Si36N22C28H54 model of a-SiCN:H at 39 at% H, reaction Si-N + H2O → Si-OH + H-N of one molecule with one Si-N bond, molecule adsorbed but not yet reacted at one 1.72 Å bond chosen as representative, with 4 N around the target Si and 3 Si around the leaving N, at 120° and 127° to the bond by r2SCAN+rVV10 (remark: the glass is a bond-switching model) => Si–N distance for the scissile bond (attacked to departing atom) 1.72 angstrom, distance between the attacked Si and the O of the molecule 4.72 angstrom, internuclear distance r from the transferred H to the O of the attacking molecule 0.97 angstrom, N(leaving)–H(transferred) distance 4.00 angstrom